Computed values

HSE06 gives an O vacancy near the interface of amorphous Al2O3 on amorphous InGaZn4O7 (6.7 Å into the amorphous InGaZn4O7 from interface 2, at a site bonded to 1 Ga + 1 In + 1 Zn) (remark: one site in one model; a metastable level; the glass itself may hold the carrier; this method missed its lab check) a (+1/0) charge transition level above the VBM of amorphous InGaZn4O7 of 1.56 eV, an E_CBM(a-InGaZn4O7) − ε(+1/0) of 0.91 eV, a (+1/0) charge transition level above the VBM of amorphous Al2O3 of 1.85 eV and an E_CBM(a-Al2O3) − ε(+1/0) of 3.59 eV.

r²SCAN gives an O atom (neighbours Ga at 1.92 Å (which has 4 O), Zn at 1.96 Å (4 O), Zn at 2.07 Å (4 O), Zn at 2.08 Å (4 O); 2.9 Å from the defect) at an O vacancy (charge +2; the missing O was bonded to 2 In and 2 Zn; nearest metals In at 2.4 Å, Zn at 2.4 Å, In at 2.4 Å, Zn at 2.5 Å and Zn at 3.2 Å) in a-InGaZnO4 model prepared by cooling at 270 K/ps (remark: such values missed their lab check; a learned potential made the glass) a ¹⁷O NMR quadrupolar coupling parameter C_Q of -3.17 MHz and an electric field gradient asymmetry parameter of 0.53.

RPBE-D3//r2SCAN+rVV10 predicts that adsorbed TiCl4 on bare amorphous HfO2 (intact molecule, surface coverage 0.84 nm^-2) (remark: not checked against measurements; partly dissociated, with a bond stretched by over 18%; one small patch, and a learned potential made the glass) has a binding energy to the surface (negative if bound) of -2.39 eV.

a collision-limit estimate on r2SCAN-D4//PBE0-D3(BJ) gives the gas-phase reaction NbOCl3 → NbOCl2 + Cl (remark: not checked against measurements) a log10(k∞,max/s⁻¹) at 200 °C of -31.9, a log10(k∞,max/s⁻¹) at 300 °C of -23.2 and a log10(k∞,max/s⁻¹) at 400 °C of -17.2.

r2SCAN+rVV10 gives thiophene adsorbed on amorphous SiO2 with 2.1 OSiMe3 and 2.1 OH per nm² (coverage 0.69 per nm², intact) (remark: one small patch, and a learned potential made the glass; the surface is metastable, as it has a lower form) a net charge of the adsorbed species by Bader partitioning of 0.01 e and an adsorption-induced change in vacuum level, ΔE_vac of 0.07 eV.

TASK gives O vacancy with 2 added H atoms near the amorphous HfO2/amorphous InGa3Zn2O8 interface (1.0 Å into the a-HfO2 from interface 1) (remark: one site in one model; one charge is only metastable; the same calculation in HSE06 missed its lab check) a (+2/0) charge transition level above the VBM of amorphous InGa3Zn2O8 of 2.81 eV.

RPBE on r2SCAN+rVV10 geometries gives one Hf atom on free-standing graphene with a divacancy whose 4 rim atoms are replaced by N and O in turn (remark: not checked against measurements; leaving the opening costs more) a through-sheet diffusion barrier from the deepest site of 2.94 eV.

r2SCAN with HSE06 band edges + a polaron self-interaction correction gives H_i in B-niobium pentoxide (space group C2/c) (under the most favourable growth conditions for the dopant, Δμ_H = -0.71 eV relative to the elemental phase) (remark: a lower state may be missing; not checked against measurements) a formation energy at the VBM for charge state 0 of 1.02 eV.